Calculated properties

## MoWNb2S8 in Pmm2, no. 25, under biaxial strain of +2% in the (010) plane
rev-vdW-DF2 results
V/N: 18.8 Å3/atom

## PbGe2C in P-6m2, no. 187
PW91 results
V/N: 22.3 Å3/atom

## Hf2SnSiO8 in Pmmm, no. 47
PBEsol results
V/N: 11.3 Å3/atom

## Co2IrTiSi4 in Pm, no. 6
PW91 results
V/N: 12.8 Å3/atom

## ScB3N4 in Pm, no. 6
GFN1-xTB (tight binding) results
V/N: 7.7 Å3/atom

## NbTaSe5 in I4mm, no. 107, at a pressure of 6 GPa
MACE-MPA-0 (machine-learned potential) results
V/N: 26.4 Å3/atom

## Gd2SeP in R-3m, no. 166
PET-OMat-S (machine-learned potential) results
V/N: 24.3 Å3/atom

## Zn2GeSe3 in P3m1, no. 156
rev-vdW-DF2 results
V/N: 25.7 Å3/atom